DFT results

1. Cu2O(100) with 5.6 bridging OH per nm² (a model of copper's native oxide), bis(2,4-dimethylpentadienyl)ruthenium adsorbed, 1.43 nm² cell: optB88-vdW//r2SCAN+rVV10 (remark: not checked against measurements) E_ads of the molecule (negative = bound) -1.02 eV
2. wurtzite AlN doped with In (8.33% of all cation sites), with the dopants restricted to alternating c-planes, σ = 0, Al44In4N48 supercell: PBEsol longitudinal wave velocity along the c axis at constant electric displacement 10.02 km s⁻¹
3. bare anatase TiO2(101), ordered monolayer of the phosphonic acid C12H27O3P (R-PO(OH)2 → RPO3H* + H*, R = dodecyl, H* on a surface anion), 2.58 molecules per nm², 1 per cell: rev-vdW-DF2 (remark: not checked against measurements) reaction energy per molecule relative to the uncoated surface and gas-phase molecules (negative = favorable) -3.13 eV, energy change per unit area on reaction of the gas with the uncoated surface (negative if energy is released) -8.1 eV/nm²
4. alpha-alumina (R-3c), gadolinium incorporated on the aluminum sublattice, neutral charge state: r²SCAN Gd–O interatomic distance (3 closest O neighbours) 2.08 Å, Gd–O bond-stretching stiffness for each of the 3 O atoms closest to Gd 16.3 eV/Å², d(Gd–O) for the 4th–6th nearest O atoms 2.34 Å, bond-stretching force constant k between Gd and its 4th through 6th closest O atoms 3.2 eV/Å²
5. monoclinic HfO2 (P21/c), Mo on Hf's site, net spin 0 μB at charge +2 and 1 μB at charge +1: HISS (remark: such values missed their lab check) emission FWHM at 0 K for electron capture in charge state +2 0.58 eV
6. lutetium-doped zinc blende Al0.75Sc0.25N, 2.08 at.% on the cation sublattice, fully relaxed, single Al35Sc12LuN48 SQS: HSE06 on r2SCAN+rVV10 geometries (remark: not checked against measurements) valence band top measured from that of the wurtzite phase, using anion alignment -0.08 eV, lowest unoccupied level relative to that of the wurtzite phase, aligned at the anions -0.78 eV
7. amorphous SiO_x network with stoichiometry x = 1.75 (represented by Si40O70), reaction Si-O + HF → Si-F + H-O of one molecule with one Si-O bond, lowest-lying among such bonds considered: r2SCAN on r2SCAN+rVV10 geometries (remark: barely checked against measurements; the glass is a bond-switching model; probably about 0.2 eV too low, to judge by coupled cluster on molecules) TS energy (relative to the isolated molecule and bare glass) 0.30 eV
8. TiN(111), with a full layer of NH in the places of the next N, reaction N-H* + Hf(NMe2)4 → N-Hf(NMe2)3* + HNMe2 (first ligand exchange), slab model with a 0.93 nm² lateral cell: r2SCAN+rVV10 (remark: crowded by its periodic images) transition-state interatomic distance of the H–N bond made in the reaction 1.27 Å, transition-state interatomic distance of the Hf–N bond made in the reaction 2.40 Å, d(N–H) at the TS (bond cleaved) 1.27 Å, d(Hf–N) at the TS (bond cleaved) 2.21 Å, lower bound on ν_imag at the transition state 728 1/cm